Simulation summary

When Hf3OZr [R3] is calculated with r2SCAN, the average volume per atom is 18.4 A^3/atom.
When CaCuSe3Y [Cmcm] is calculated with r2SCAN, the electronic dielectric permittivity εel (r2SCAN meta-GGA) is 7.07.
We ran r2SCAN on the (100) facet of PrTaO4 (praseodymium orthotantalate) [P2_1/c] and found that its r2SCAN E_ads(H2, molecular) is -0.12 eV.
When the (311) surface of C54 TiGe2 [Fddd] is calculated with r2SCAN, the r2SCAN E_ads(H2O, molecular) is -1.05 eV.
When BaBiRh [C2/m] is calculated with r2SCAN, the compression modulus is 40 GPa.
We ran r2SCAN on Ni3RuSi4(011) surface [Pm] (treated as non-magnetic) and found that its surface energy per unit area is 1.79 J/m^2.
We ran r2SCAN on AsS3Sc6 [C2/m] and found that its density is 3.57 g/cm³, its energy above the convex hull of competing phases is 47 meV/atom, its cohesive energy (E_coh) is 5.15 eV per atom and its electronic density of states at the Fermi level N(EF) is 0.40 per eV per atom.
We ran HSE06 on GeSc2Te4 [Imma] and found that its computed minimum direct band gap is 1.01 eV.
We ran r²SCAN+rVV10 on ordered In2Se0.5S2.5 [P3m1] and found that its formation energy is -0.73 eV per atom.
We ran r²SCAN+rVV10 on In15S8Se16W [Cm] (remark: the magnetic order is undecided) and found that its largest atomic magnetic moment is 1.34 μB, its magnetisation μ0M is 0.03 T and its energy gain of the FM state over the most stable alternative spin configuration is 0.0 meV per magnetic atom.
When Gd3OSn [Pm-3m] is calculated with r²SCAN+rVV10, the average volume per atom is 22.3 A^3/atom.
We ran HSE06 on Cs2ZnBr4 (cesium tetrabromozincate) [Pnma] and found that its computed minimum direct band gap is 5.16 eV and its computed Eg (with SOC) is 5.04 eV.